{"compound": "(101)-oriented Co2NiAl3 surface", "space_group": "#123", "system": "slab thickness = 10.7 Å", "method": "DFT (LDA)", "remark": "doubtful: it includes the strain energy of another functional's geometry", "surface energy σ [J m-2]": 2.96}
{"compound": "(010)-oriented Ca2MnBiO6 surface", "space_group": "#12", "system": "slab thickness = 8.3 Å", "method": "DFT-PBEsol", "remark": "not the ground state", "surface energy σ [J m-2]": 0.99}
{"compound": "(100)-oriented MoPt2 surface", "space_group": "#71", "system": "slab thickness = 9.6 Å", "method": "DFT-PBEsol", "surface energy σ [J m-2]": 2.69}
{"compound": "(11-20)-oriented HgGeS surface", "space_group": "#156", "system": "slab thickness = 7.1 Å", "method": "DFT (LDA)", "remark": "doubtful: it includes the strain energy of another functional's geometry", "surface energy σ [J m-2]": 0.24}
{"compound": "Y2Ge5", "space_group": "Pmmn", "system": "(100) surface, 7.8 Å film", "method": "DFT-PBEsol", "surface energy σ [J m-2]": 1.05}
{"compound": "(0001)-oriented rhodium surface", "space_group": "#166", "system": "slab thickness = 6.5 Å", "method": "MEAM (force field)", "surface energy σ [J m-2]": 2.52}
{"compound": "(10-10)-oriented Y4Zn3Al surface", "space_group": "#166", "system": "slab thickness = 7.2 Å", "method": "DFT-PBEsol", "surface energy σ [J m-2]": 1.35}
{"compound": "(010)-oriented TlTaSe3 surface", "space_group": "#62", "system": "slab thickness = 5.4 Å", "method": "DFT-r2SCAN", "surface energy σ [J m-2]": 0.34}
{"compound": "(100)-oriented La2Fe2O3S2 surface", "space_group": "#139", "system": "slab thickness = 3.9 Å", "method": "DFT-r2SCAN", "surface energy σ [J m-2]": 0.83}
{"compound": "(100)-oriented CoAu8 surface", "space_group": "#139", "system": "slab thickness = 17.4 Å", "method": "r²SCAN+rVV10", "remark": "not the ground state; doubtful: the reference from which the result counts may be unsound", "surface energy σ [J m-2]": 1.32}
{"compound": "(10-10)-oriented Mg2RhSi surface", "space_group": "#194", "system": "slab thickness = 7.2 Å", "method": "DFT-PBEsol", "surface energy σ [J m-2]": 1.73}
{"compound": "(100)-oriented Li5CuO4 surface", "space_group": "#2", "system": "slab thickness = 6.6 Å", "method": "SevenNet-0 (machine-learned potential)", "surface energy σ [J m-2]": 0.49}
{"compound": "(100)-oriented MoRu surface", "space_group": "#5", "system": "slab thickness = 14.0 Å", "method": "PET-OMat-S (machine-learned potential)", "surface energy σ [J m-2]": 2.59}
{"compound": "(100)-oriented Sc2Pt2Ga surface", "space_group": "#71", "system": "slab thickness = 8.5 Å", "method": "MACE-MPA-0 (machine-learned potential)", "surface energy σ [J m-2]": 1.31}
{"compound": "(110)-oriented ScIrGa2 surface", "space_group": "#63", "system": "slab thickness = 7.7 Å", "method": "DFT-r2SCAN", "surface energy σ [J m-2]": 1.82}
{"compound": "FePtPdNi", "space_group": "I-4m2", "system": "(100) surface, 3.8 Å film", "method": "BEEF-vdW", "remark": "doubtful: it includes the strain energy of another functional's geometry", "surface energy σ [J m-2]": 1.79}
{"compound": "(110)-oriented NiAu3 surface", "space_group": "#123", "system": "slab thickness = 6.1 Å", "method": "DFT-PBEsol", "surface energy σ [J m-2]": 1.47}
{"compound": "PrCrO4", "space_group": "I41/amd", "system": "(100) surface, 7.2 Å film", "method": "DFT-r2SCAN", "remark": "doubtful: it includes the strain energy of another functional's geometry", "surface energy σ [J m-2]": -0.01}
{"compound": "(100)-oriented Nb2Cu surface", "space_group": "#129", "system": "slab thickness = 8.1 Å", "method": "N12", "remark": "doubtful: it includes the strain energy of another functional's geometry", "surface energy σ [J m-2]": 2.40}
{"compound": "(10-10)-oriented Zr3Ir2PdAl3 surface", "space_group": "#189", "system": "slab thickness = 6.2 Å", "method": "r²SCAN+SOC", "remark": "doubtful: it includes the strain energy of another functional's geometry", "surface energy σ [J m-2]": 2.26}
{"compound": "RuNi2Cu2", "space_group": "R-3m", "system": "(0001) surface, 10.2 Å film", "method": "DFT-r2SCAN", "surface energy σ [J m-2]": 1.55}
{"compound": "(110)-oriented filled Re3B-type V3PN surface", "system": "slab thickness = 5.9 Å", "method": "DFT-PBEsol", "surface energy σ [J m-2]": 2.45}
{"compound": "Ti3Al7", "space_group": "C2/m", "system": "(110) surface, 7.5 Å film", "method": "EAM (force field)", "surface energy σ [J m-2]": 1.14}
{"compound": "(100)-oriented YScTe surface", "space_group": "#129", "system": "slab thickness = 8.4 Å", "method": "PET-OMat-S (machine-learned potential)", "surface energy σ [J m-2]": 0.83}